Calculated properties

Compound & System & Theory & Remark & Shortest O–Zr bond length [Å] & Maximum bond distance r$_{max}$(O–Zr) [Å] & r(O_surf–C_ads) [Å] \\
\hline
bare m-ZrO$_{2}$($\bar{1}$11) surface & surface O atom (bonded to 2 Zr, and to C of the adsorbate; 0.1 Å above the adsorbate-free surface's top heavy atom) beside intact adsorbed hexafluorobutadiene, coverage 0.75 per nm² & r2SCAN+rVV10 & at best metastable, as a reacted form is lower & 2.21 & 2.28 & 1.33 \\